Simulation summary

Crystal  Symmetry  System  Theory  Result
Zn2Cr2MnO8  P21/c  -  r²SCAN  largest spin moment on one atom 4.380 μB
Bi2SbGaTe6  Cm  -  rev-vdW-DF2  shortest distance from Bi to its first shell of neighbours 3.082 Å; longest distance from Bi to its first shell of neighbours 3.295 Å
CsRb3H2Br2  I4/mmm  -  DFT-LDA  lowest optical phonon at the zone centre (negative if imaginary) -41.94 cm⁻¹
TiVMnFe  P4mm  under 5 GPa  PET-OMAD-S (machine-learned potential)  volume 11.7 Å³ per atom